DFT (LDA) gives O replacing C (O(C)) (site 1 of 2) in rhombohedral V2Ti5C3 in R-3m, no. 166 (1 in 12) (remark: doubtful: it includes the strain energy of another functional's geometry) an energy of substitution of -4.84 eV. AM05 gives Au substituting for Cu (site 3 of 3) in Ca2Cu4AlGe3 in C222 (1 in 12) (remark: doubtful: it includes the strain energy of another functional's geometry) an energy of substitution of -0.54 eV. DFT (r2SCAN) gives Ga replacing Ge (Ga(Ge)) in hexagonal Nb2BGe in P63/mmc, no. 194 (1 in 8) (remark: doubtful) an energy of substitution of 0.22 eV. rev-vdW-DF2 gives Mg replacing Ca (Mg(Ca)) in rhombohedral PtRh3Ca2 in R-3m, no. 166 (1 in 8) (remark: doubtful: it includes the strain energy of another functional's geometry) an energy of substitution of 0.83 eV. r²SCAN+rVV10 gives Fe replacing Co (Fe(Co)) in tetragonal PdCo4Se8 in I-4m2, no. 119 (1 in 8) (remark: doubtful: it includes the strain energy of another functional's geometry) an energy of substitution of 0.21 eV. WC gives Cd replacing Nb (Cd(Nb)) in cubic perovskite NbBaO3 (1 in 8) (remark: doubtful: it includes the strain energy of another functional's geometry) an energy of substitution of 3.65 eV. N12 predicts that W replacing Sc (W(Sc)) in L21 AlCu2Sc (1 in 8) (remark: doubtful: it includes the strain energy of another functional's geometry) has an energy of substitution of 2.11 eV. PET-OMAD-S (machine-learned potential) gives Cd replacing In (Cd(In)) in monoclinic InSeS in P21/c, no. 14 (1 in 8) an energy of substitution of 0.72 eV. DFT (r2SCAN) gives Nb substituting for Ta in ScTaFe4 in F-43m (1 in 4) an energy of substitution of 0.11 eV. hybrid DFT (HSE06) gives Ge substituting for Si (site 1 of 2) in Hf2MoPtSi2 in Pmc21 (1 in 8) an energy of substitution of 0.28 eV. SevenNet-0 (machine-learned potential) gives F replacing O (F(O)) (site 1 of 3) in orthorhombic MgO in Ibam, no. 72 (1 in 24) an energy of substitution of -0.08 eV. hybrid DFT (HSE06) predicts that As replacing Ge (As(Ge)) in tetragonal V2Sc2GeSi in P4mm, no. 99 (1 in 4) has an energy of substitution of -1.12 eV. DFT (r2SCAN) gives Li replacing Hg (Li(Hg)) in monoclinic Zn2HgS3 in P21, no. 4 (1 in 4) an energy of substitution of -1.27 eV. r²SCAN+D3(BJ)+SOC predicts that As replacing Te (As(Te)) (site 7 of 7) in monoclinic Hg6MgTe7 in Cm, no. 8 (1 in 21) (remark: doubtful: it includes the strain energy of another functional's geometry) has an energy of substitution of 0.86 eV. PET-OMat-S (machine-learned potential) predicts that Zn replacing Ge (Zn(Ge)) (9-fold site) in orthorhombic Y5Ge3 in Fmmm, no. 69 (1 in 12) has an energy of substitution of 1.36 eV. PET-OMAD-S (machine-learned potential) gives Ti substituting for Zr (13-fold site) in Zr6RuBi2 in P31m (1 in 18) an energy of substitution of 0.54 eV. hybrid DFT (HSE06) gives Sb replacing Sn (Sb(Sn)) (site 2 of 4) in triclinic Si6CSn4Ge in P1, no. 1 (1 in 12) (remark: doubtful: it includes the strain energy of another functional's geometry) an energy of substitution of 0.59 eV. DFT-PBEsol predicts that Zn replacing vanadium (Zn(V)) in wakefieldite (VYO4) (1 in 8) has an energy of substitution of 10.63 eV. optB88-vdW gives Pb replacing Ga (Pb(Ga)) in L12 GaFe3 (1 in 8) (remark: doubtful: it includes the strain energy of another functional's geometry) an energy of substitution of 2.26 eV. r²SCAN+SOC gives Zn replacing Sn (Zn(Sn)) in tetragonal SnIrRuTi in I-4m2, no. 119 (1 in 8) (remark: doubtful: it includes the strain energy of another functional's geometry) an energy of substitution of -0.21 eV. PET-OMat-S (machine-learned potential) gives Li replacing Ag (Li(Ag)) in cubic SnAg3 in Pm-3m, no. 221 (1 in 24) an energy of substitution of -0.77 eV. hybrid DFT (HSE06) predicts that Pt replacing Al (Pt(Al)) in double perovskite TaAlSr2O6 in Fm-3m, no. 225 (1 in 4) (remark: doubtful: it includes the strain energy of another functional's geometry) has an energy of substitution of 9.02 eV. PET-OMat-S (machine-learned potential) predicts that Se replacing Te (Se(Te)) (site 1 of 2) in monoclinic ZnCu2SiSTe3 in Cm, no. 8 (1 in 12) has an energy of substitution of -0.28 eV. rMS-RPBEl predicts that Pt substituting for In in rock-salt InAs in Fm-3m (1 in 16) (remark: doubtful: it includes the strain energy of another functional's geometry) has an energy of substitution of -0.93 eV.